First-principles data

Within r2SCAN+rVV10, a vertical ZrS2/HfSe2 heterostructure of monolayers is found to have a binding energy of 13.7 meV/Å², a spacing of 3.35 Å and an interface dipole of 0.0377 eV.

Within DFT (r2SCAN), F in the Cu matrix (T = 550 K) is found to have a free energy of segregation to grain boundaries of -0.953 eV, a segregation energy at the deepest site of -1.23 eV and a volume added per dissolved atom of 0.606 Å³.

C2/m CuAl(001) grown on F-43m BeTe(100) was studied in r2SCAN+rVV10 (remark: this method failed a lab check: work of separation), where its work of separation equals 1.33 J/m².

tetragonal Ca2Sm2MgMn4As4O4 (I4/mmm) was studied in DFT (r2SCAN) (remark: 4f moments left out), where its net magnetic moment equals 0.0 μB/atom.

a vertical PtTeS/MoTeS heterostructure of monolayers was studied in HSE06 with r2SCAN's spin-orbit shift, where its calculated lower sheet's gap equals 1.49 eV and its calculated upper sheet's gap equals 1.23 eV.

Within DFT (r2SCAN), Fe3Si (Fm-3m) is found to have a density of 7.31 g/cm³, an energy above competing phases of 15 meV/atom, a cohesive energy of 4.87 eV/atom and a states at Fermi level of 0.69 per eV per atom. In experiments on it, the density is 7.25 g/cm³ (D0_3, from lattice parameters).

Fd-3m ZnAl2O4(110) on a F-43m CdTe(110) substrate was studied in r2SCAN+rVV10 with HSE06 band edges, where its valence offset (film less substrate) equals -2.45 eV and its conduction offset (film less substrate) equals 2.30 eV.

Within r2SCAN+rVV10, C2/c Y2MoO6(100) grown on I4mm BaSrTi2O6(110) [perovskite (100)] is found to have a work of separation of 1.41 J/m², a shortest distance across of 1.97 Å and an interface dipole of 0.00655 eV.

Fm-3m SrF2(111) on a R-3m Bi2Se3(0001) substrate was studied in r2SCAN+rVV10 with HSE06 band edges, where its valence offset (film less substrate) equals -3.21 eV and its conduction offset (film less substrate) equals 5.64 eV.

Within DFT (r2SCAN), tetragonal TiIr5Si (P4/mmm) (partner: Cu(001)) is found to have a work of adhesion to Cu(001) by r2SCAN of 3.50 J/m² and a wetting ratio with Cu(001) by r2SCAN of 1.00.

Within DFT (r2SCAN), cubic Fe6P2H (Fm-3m) is found to have a formation energy of -0.1 eV/atom.

Within r2SCAN with HSE06 band edges, Ti2AlN/BeTe(001) (remark: this method failed a lab check: a barrier's change between two contacts on one III–V crystal; this method failed a lab check: a barrier's change between two nitrides or other such compounds on Si or Ge) is found to have an electron barrier of 1.85 eV and a hole barrier of 0.558 eV.